Formula	Space group	Functional	Remark	Result
Sc3Al2GaN6	P3m1	DFT-PBEsol	-	harmonic mean of the directional hole effective masses 4.184 m0; shear modulus (VRH average) 60.68 GPa; Hill-averaged Young's modulus 161.7 GPa; elastic constant C11 266.7 GPa; elastic constant C12 124.9 GPa
Zn2Ga3AlO8	R-3m	MGGAC	doubtful	harmonic mean of the directional hole effective masses 1.813 m0
HfZrSn2S8	Cm	rVV10	-	harmonic mean of the directional hole effective masses 0.820 m0; shear modulus (VRH average) 20.61 GPa; Hill-averaged Young's modulus 52.19 GPa; highest Γ-point phonon frequency of the simulation cell 333.6 cm-1; excess enthalpy over a mechanical mixture of P3m1 ZrSnS4 and P3m1 HfSnS4 0.169 meV per atom; Voigt-Reuss-Hill Poisson ratio ν_VRH 0.266
CdGeTeO6	P312	BEEF-vdW	doubtful	harmonic mean of the directional hole effective masses 4.398 m0
LuScInF7	Amm2	r2SCAN+SOC	-	harmonic mean of the directional hole effective masses 3.364 m0
ordered In2Se1.5S1.5	Cm	HSE06+D3(BJ)	-	harmonic mean of the directional hole effective masses 0.611 m0; highest Γ-point phonon frequency of the simulation cell 310.2 cm-1; excess enthalpy over a mechanical mixture of Cm In2S3 and Cm In2Se3 6.784 meV per atom
Ba2PtH4	I4/mmm	DFT-r2SCAN	doubtful: two programs disagree under PBEsol	harmonic mean of the directional hole effective masses 1.162 m0
Hg6Se5S	C2	r2SCAN+D3(BJ)	-	harmonic mean of the directional hole effective masses 3.019 m0; highest Γ-point phonon frequency of the simulation cell 324.5 cm-1; excess enthalpy over a mechanical mixture of P3221 HgSe and P3221 HgS 2.376 meV per atom
NBrCl	P-1	GLLB-SC	doubtful	harmonic mean of the directional hole effective masses 2.196 m0
Pb3HgTe4	R3m	DFT (LDA)	-	harmonic mean of the directional hole effective masses 0.436 m0
Ca2Zn4S2TeSe3	C2	DFT (LDA)	-	harmonic mean of the directional hole effective masses 0.981 m0
Ba4Hf3PbO12	P4/mmm	AM05	-	harmonic mean of the directional hole effective masses 0.623 m0
AuBiS2	R-3m	SCAN+rVV10	-	harmonic mean of the directional hole effective masses 0.523 m0
MgCdZn2Te4	P3m1	DFT-PBEsol	-	harmonic mean of the directional hole effective masses 0.255 m0; shear modulus (VRH average) 16.43 GPa; Hill-averaged Young's modulus 43.73 GPa; elastic constant C11 65.39 GPa; elastic constant C12 32.79 GPa
Ba2CN2F2	P-3m1	DFT-r2SCAN	doubtful: two programs disagree under PBEsol	harmonic mean of the directional hole effective masses 7.744 m0
LuInB2O6	R-3	MS1	-	harmonic mean of the directional hole effective masses 1.509 m0; excess enthalpy over a mechanical mixture of R-3c LuBO3 and R-3c InBO3 -0.462 meV per atom